Calculated properties

Task: estimate the SevenNet-l3i5 (machine-learned potential) result for Zn4CdMgTe6 in P3m1, No. 156.
Answer: softest optical mode frequency at q = 0 (negative if unstable) 21.76 cm-1

Q: What does PET-MAD-S 1.6 (machine-learned potential) give for SnZr2 in P63/mmc, No. 194?
A: The softest optical mode frequency at q = 0 (negative if unstable) is 85.98 cm-1.